Computed values

Task: estimate the MACE-MPA-0 (machine-learned potential) result for TaSi4C5 (space group Imm2, No. 44) (remark: without LO-TO splitting).
Answer: top optical phonon 709 cm⁻¹

Q: What does DFT (LDA) give for AlB2N2P (space group Imm2, No. 44)?
A: The density of states within about 0.2 eV of the Fermi level is 0.098 states/eV per atom.

Task: estimate the r2SCAN+D3(BJ) result for LiKSe (space group P4/nmm, No. 129) (uniaxial strain ε = +1.6% along [100]).
Answer: energy relative to the unstrained cell 0.906 meV/atom and uniaxial stress, positive in tension 0.761 GPa

Task: estimate the PET-OMat-S (machine-learned potential) result for Al2RuCo (space group P4/mmm, No. 123).
Answer: volume 12.7 Å³ per atom